DFT results

PW6B95-D3(BJ)//ωB97X-D3(BJ) predicts that the gas-phase protolysis SiH(N(CH3)2)3 + CH3SH → SiH(N(CH3)2)2(SCH3) + HN(CH3)2 (remark: the same calculation in ωB97M-V missed its lab check on activation energies; part of the path wasn't followed, so the barrier may be higher) has an activation enthalpy at 298 K relative to the separated reactants on the singlet surface of 64.0 kJ mol⁻¹.

HSE gives W on Hf's site next to Zr on Hf's site in monoclinic HfO2 (P21/c) (charge 0, spin 1, about C1 symmetry, nucleus: Zr with 7 O at 2.04 to 2.27 Å, part of the defect, 3.91 Å from the atom with the most spin) (remark: not checked against measurements) a ⁹¹Zr quadrupole coupling constant C_Q of -26.6 MHz and a η_EFG of 0.11.

HSE gives an O vacancy with 2 N in place of 2 O beside it near the interface of amorphous Al2O3 on amorphous InGa3Zn2O8 (within non-crystalline InGa3Zn2O8, 0.3 Å from interface no. 1) (remark: one site in one model; involves a charge at which two N have bonded as N2 or its anion; the defect moves or rebonds away from this site; includes a wider rearrangement of the stack; an unsure charge correction; this method missed its lab check) an E(+6/+3) − E_V, with E_V of amorphous InGa3Zn2O8 of 2.03 eV.

PBEsol (partly with r2SCAN force constants) + T-matrix and Boltzmann transport predicts that the C(N) defect in beta-Si3N4 (2c N site (threefold axis), q = +1, C off-site, no free-carrier scattering, 1×10²⁰ cm⁻³) (remark: the same calculation in r2SCAN missed its lab check on dopants that give free carriers; the defect's scattering is probably a little low; this method makes the pure crystal's conductivity far too high) has an average rate of phonon scattering by defects at 2 THz from bond-stiffness changes alone of 0.44 ns⁻¹, an average rate of phonon scattering by defects at 3 THz from bond-stiffness changes alone of 3.6 ns⁻¹, an average rate of phonon scattering by defects at 4 THz from bond-stiffness changes alone of 5.5 ns⁻¹, an average rate of phonon scattering by defects at 6 THz from bond-stiffness changes alone of 46 ns⁻¹, an average rate of phonon scattering by defects at 8 THz from bond-stiffness changes alone of 93 ns⁻¹ and an average rate of phonon scattering by defects at 12 THz from bond-stiffness changes alone of 100 ns⁻¹.

r2SCAN+rVV10 gives the band of the N-H stretch of hydrogen-bonded NH bonded to three Al (one mode per cell) at the reacting site before the step N-H* + N-Hf(NH2)3* → (N)2Hf(NH2)2* + NH3 (earlier: HfCl4 binds at N-H and loses Cl as HCl, then NH3 replaces the grafted group's Cl with NH2, releasing HCl (three times)) on AlN(10-10), with one NH2 on each top Al and one H on each top N (0.9 nm² cell) (remark: rough for a hydrogen-bonded group) an anharmonic frequency (Morse estimate) of 2990 cm^-1.

r2SCAN ΔSCF on r2SCAN+rVV10 geometries gives an N atom (in C5H16NSi, which has no bond to the surface; bonded to H, 2 C and Si; donating an H bond to S) of reacted SiMe3(NMe2) (turned into C5H16NSi (with H from the slab, with no bond to the surface)) on zinc-blende ZnS(110), with one H2S for each top Zn, a third of them split into SH and H (coverage 0.82 per nm²) (remark: not checked against measurements; the surface is metastable, as it has a lower form; other products may be lower) a N 1s core-level shift relative to N bonded to 2 C and one Si in gas-phase SiMe3(NMe2) of 2.58 eV, an initial-state component of the N 1s chemical shift with respect to N with one Si and 2 C neighbours in N,N-dimethyltrimethylsilylamine vapour of 3.85 eV and a N 1s binding energy shift due to final-state screening (reference: nitrogen attached to 2 C and one Si in an isolated SiMe3(NMe2) molecule) of -1.27 eV.

r²SCAN predicts that an O atom (bonded to 1 In and 2 Zn; 3.83 Å from the defect) at an O vacancy holding one H (charge -1; as H on metal; the missing O was bonded to 4 In; nearest metals In at 1.5 Å, In at 2.1 Å, In at 2.2 Å, In at 2.5 Å and Zn at 3.7 Å) in amorphous indium gallium zinc oxide with an atomic ratio of In:Ga:Zn = 5:1:6 (remark: not checked against measurements; a learned potential made the glass; it may ionize in a larger cell; metals trap two of the electrons, and in HSE06 such forms are almost never as stable as charge +1; without the cell's charged background, about 0.2 eV higher per unit of positive charge; with the core hole its sign may differ) has an initial-state O 1s core-level shift (CLS) from the mean O binding energy in the defect-free film of -0.15 eV and a defect-induced initial-state shift in the O 1s binding energy of the same atom of -0.10 eV.

ωB97M-V/SMD//B3LYP-D4 predicts that the second transition state in the aqueous oxidation of the Si-Si bond of Si(OH)3-SiH2CH3 (a cluster model of carbon-doped silicon) by H2O2 (3 further explicit waters, etchant at 1 mol/L, multistep oxidation; at this point: Si-O forms, Si-Si breaks, O-O breaks and H transfer) has a Wiberg bond index of the Si–Si bond to the leaving group of 0.66, a central Si atomic charge (IAO) of 1.59 e and an IAO charge on the leaving Si of 0.55 e.

r2SCAN+rVV10//rev-vdW-DF2 gives O elimination from adsorbed IrO(cod), giving Ir(cod)* and O*, on Ir(100) (cod: 1,5-cyclooctadiene) (remark: this method puts whole depositions too far uphill) a reaction energy with each species adsorbed separately of -0.38 eV.

r²SCAN predicts that Cl at a vacancy trap on the Al sublattice of TiAlN2 (titanium aluminum nitride) (#141) (Cl next to 6 N, 3 Ti and 1 Al, with one Ti shifted from its own site onto an Al site) has a Bader charge on Cl of -0.50 e and a Cl Bader volume of 13.6 Å3.

GGA-PBEsol gives polar o-ZrO2 co-doped on the cation sublattice with Ca (6.25%) and Nb (12.5%) (zero stress, single Zr26Nb4Ca2O64 SQS, single domain, axis 1 ∥ long axis, axis 3 ∥ P (fluorite reference)) (remark: not checked against measurements) a piezoelectric coefficient d33 of -1.4 pm/V, a piezoelectric coefficient d31 of -3.7 pm/V, a piezoelectric coefficient d32 of -3.2 pm/V, a piezoelectric coefficient d15 of -2.3 pm/V, a piezoelectric coefficient d24 of 14.9 pm/V and a substrate-clamped piezoelectric response d33,f along c of -3.62 pm/V.

r2SCAN+rVV10 predicts that an unsupported (111) nanosheet comprising 6 cationic layers of orthorhombic Pca21-ZrO2 (polar axis c, 1 OH⁻ on the positive face and 1 H⁺ on the negative face, with 2 Gd for Zr and 1 O vacancy per 46 Å² cell, dopants in the middle layers) (remark: not checked against measurements; the doped film is only metastable; sensitive to the arrangement of H; its sign can depend on which middle layer the dopants took) has a doping-induced change in the vacuum level difference (positive polar surface minus negative polar surface) of 0.55 eV.

r²SCAN predicts that a Zn atom (bonded to 3 O; to 4 O without the defect; 2.25 Å from the defect) at an O vacancy holding one H (charge -1; as H on metal; the missing O was bonded to 1 In and 3 Zn; nearest metals Zn at 2.2 Å, Zn at 2.2 Å, Zn at 2.2 Å, In at 2.3 Å and Zn at 2.7 Å) in amorphous In-Zn oxide (In:Zn = 1:1) (remark: not checked against measurements; a learned potential made the glass; it may ionize in a larger cell; metals trap two of the electrons, and in HSE06 such forms are almost never as stable as charge +1; without the cell's charged background, about 0.2 eV higher per unit of positive charge; with the core hole its sign may differ) has an initial-state Zn 1s core-level shift (CLS) from the mean Zn binding energy in the defect-free film of 0.76 eV and a defect-induced initial-state shift in the Zn 1s binding energy of the same atom of 0.88 eV.

r2SCAN+rVV10 predicts that S-covered Au(100) at a coverage of 8.9 S atoms/nm², starting from the clean surface (lateral cell area of 1.34 nm²) (remark: a rebuilt layer, which a real surface needn't reach) has a ⟨q_Bader⟩, added S, CN_Au = 3 of -0.28 e and a mean bonded S-Au interatomic distance, added S attached to 3 Au of 2.356 Å.

ωB97X-D3(BJ) gives the exchange reaction Sn(CH3)3Cl(g) + Al(CH3)3(g) → Sn(CH3)4(g) + Al(CH3)2Cl(g) a newly formed Sn–C bond distance in product 1 of 2.14 Å, a MBO of the newly formed Sn–C bond in product 1 of 1.02, a Hirshfeld charge of Sn in the first product of 0.52 e, a r(Al–Cl) for the bond formed in the second product of 2.11 Å, a MBO of the newly formed Al–Cl bond in product 2 of 1.14 and an Al Hirshfeld charge (product 2) of 0.58 e.

GGA-PBEsol predicts that disorder due to antisite defects in intermetallic Al2Ti (#65) (chemical long-range order 0.74 (1 ordered, 0 random), spin-polarized from a ferromagnetic start) (remark: relaxed without spin) has a typical nearest-neighbor distance d(Ti–Ti) of 2.83 Å, a typical shortest Ti–Al distance for each Ti atom of 2.73 Å and a typical nearest-neighbor distance d(Al–Al) of 2.76 Å.

r²SCAN gives interstitial P in MoSi2 (I4/mmm) (another low site, P next to 4 Si and 3 Mo, host Si displaced off the lattice sites, 0.73 Å from the nearest ideal Si site) a Bader charge on P of -1.45 e and a P Bader volume of 15.0 Å3.

TASK on r2SCAN+rVV10 geometries predicts that antimony-doped 2H-MoTe2 (P63/mmc) at a doping level of 5.4×10²⁰ atoms/cm³ (2.08% Te-site substitution) (bulk layered structure, periodically repeated neutral impurities, r2SCAN+rVV10 lattice of the pure host, spin-orbit coupling not included) (remark: not checked against measurements; the sampled k-points may miss some valleys) has a hole Fermi energy measured down from the top of the valence band of 0.097 eV and an ε_c − ε_F of 1.125 eV.

r²SCAN predicts that an O atom (bonded to 3 In and 1 Ga; to 2 In and 1 Ga without the defect; 3.54 Å from the defect) at an O vacancy holding two H (charge 0; as one H on metal and a hydroxyl; the missing O was bonded to 3 In; nearest metals In at 2.0 Å, In at 2.2 Å, In at 2.3 Å, Zn at 3.0 Å and In at 3.2 Å) in non-crystalline InGaZnO4 (remark: such values missed their lab check; a learned potential made the glass; includes a lasting rearrangement of the glass) has a C_Q (e²qQ/h) of ¹⁷O of -2.48 MHz and a quadrupolar asymmetry of 0.68.

rev-vdW-DF2 predicts that HCOOH* → CHOH* + O* on Rh(111) at a MeCp precoverage of 1.9 nm⁻² (simulation cell of 1.57 nm² in the surface plane) (remark: this method missed its lab check on clean surfaces' barriers; the clean surface's cell may differ in width) has a TS energy shift, covered minus clean surface, gas-referenced of 0.01 eV.

r²SCAN predicts that wurtzite AlN doped with Y (25% of all cation sites), with the dopants restricted to alternating c-planes (Al36Y12N48 supercell, zero stress) (remark: the same calculation in HSE06 missed its lab check) has a calculated bandgap (counting any defect levels) of 3.08 eV.

r2SCAN+rVV10 predicts that the reaction Ti(NMe2)4 → Ti(NMe2)3* + NMe2* (dissociative adsorption) on adsorbate-free RuO2(110) (1.18 nm² slab cell) (remark: not checked against measurements; other bonds change too; r2SCAN+rVV10's magnetism here may be an artefact) has a reaction energy from separated reactants to product of -3.48 eV.

LAK on r2SCAN geometries gives an O atom (bonded to 2 Ga; 3.95 Å from the defect) at an O vacancy (charge +2; the missing O was bonded to 3 Ga and 1 Zn; nearest metals Zn at 2.3 Å, Ga at 2.4 Å, Ga at 2.5 Å, Ga at 2.6 Å and Ga at 3.2 Å) in amorphous Ga-Zn-O with Ga:Zn = 5:1 (remark: such values missed their lab check; a learned potential made the glass; includes a lasting rearrangement of the glass; the sign means little, as η is near 1) a C_Q (e²qQ/h) of ¹⁷O of 4.83 MHz.

PBEsol on HSE06 geometries gives the Pt(Hf) defect in ordered Hf0.5Zr0.5O2 (#7) (polar orthorhombic phase, Hf and Zr in alternate (001) planes, charge -3, spin 1/2, about C1 symmetry, nucleus: O with 2 Zr at 2.05 to 2.19 Å and 1 Hf at 2.15 Å, 2.64 Å from the atom with the most spin) (remark: this charge is never the stable one; the sign means little, as η is near 1) an electric quadrupole interaction constant eQV_zz/h of O-17 of -1.28 MHz.

r2SCAN+rVV10//rev-vdW-DF2 gives the reaction SiCl4* → SiCl3* + Cl* on Co/Si-terminated CoSi(100) precovered with 1.9 (Cp) per nm² (simulation cell of 1.56 nm² in the surface plane) (remark: the same calculation in rev-vdW-DF2 missed its lab check on clean surfaces' barriers; DFT didn't follow the whole path; the slab's lower magnetic state isn't used) a reaction barrier measured from the adsorbed reactant of 0.43 eV.

r²SCAN gives an O atom (bonded to 1 Ga and 2 Zn; 3.56 Å from the defect) at interstitial H (charge +1; as a hydroxyl; nearest metals Zn at 2.3 Å, Zn at 2.5 Å, Ga at 2.6 Å, Zn at 2.8 Å and Zn at 2.9 Å) in amorphous Ga-Zn oxide (Ga:Zn = 1:2) (remark: such values missed their lab check; a learned potential made the glass) a C_Q (e²qQ/h) of ¹⁷O of 4.72 MHz and a quadrupolar asymmetry of 0.67.

ωB97M-V//r2SCAN+rVV10 predicts that the reaction Ga(C2H5)3(g) → Ga(C2H5)2* + C2H5* (dissociative adsorption; Ga(C2H5)2 goes to the As atom and C2H5 to the Al atom) at two bonded surface atoms (bare Al and bare As) on unpassivated clean AlAs(110) surface (1.36 nm² slab cell) (remark: not checked against measurements) has a binding energy before reaction (negative if bound) of -1.57 eV and a reaction energy from separated reactants to product of -2.01 eV.

r²SCAN predicts that one F atom replacing one O atom in amorphous Ga-Zn oxide (Ga:Zn atomic ratio 2:1) (Ga–O bond distances of 1.84, 1.86 and 1.87 Å at this oxygen site before the defect is introduced) (remark: a learned potential made the glass; not checked against measurements; one site in one model) has a Fermi level, counted upwards from the conduction band minimum, at which the ion takes two electrons and parts into a neutral O vacancy and a distant ion (charge +1) of 0.27 eV.

rev-vdW-DF2//r2SCAN+rVV10 gives the reaction InCH3(g) → InCH3* (adsorption of a growth species) on clean cation-polar (A) GaAs(111)-2×2 surface (1.66 nm² slab cell) (remark: not checked against measurements) an adsorption energy E_ads (negative if bound) of -0.83 eV.

optB88-vdW//rev-vdW-DF2 predicts that HfF4* + SiI3* → HfF3* + SiFI3* on Si-terminated HfSi(210), indexed in the b < c < a setting (remark: the same calculation in rev-vdW-DF2 missed its lab check; an adsorbate has partly split; close to its periodic image, so may depend on the cell's size; a much lower path may exist; only an estimate, as no saddle converged; further bonds break past the saddle) has a transition-state energy relative to the separately adsorbed reactants of 2.51 eV.

r2SCAN-D4/SMD//B3LYP-D4 with 12 explicit outer waters predicts that [Pd(H2O)4]²⁺ + C10H12N2O8⁴⁻ ⇌ [Pd(C10H12N2O8)]²⁻ + 4 H2O (aq) (ligand, in any protonation state: ethylenediaminetetraacetate) (remark: the same calculation in ωB97M-V/SMD missed its lab check; the method's mean absolute error on like measurements is 2.9 log units; a structure keeps a stray imaginary mode) has a log K for binding at 25 °C of 38.0.

HSE gives substitutional nitrogen (N_O) near the interface in an amorphous Al2O3-on-InGaZnO4 stack, both layers amorphous (within non-crystalline InGaZnO4, 2.5 Å from interface no. 1) (remark: one site in one model; shallow levels aren't counted; includes a wider rearrangement of the stack; a more oxidized form may be more stable) a stable charge state at the VBM of amorphous InGaZnO4 of 5 e.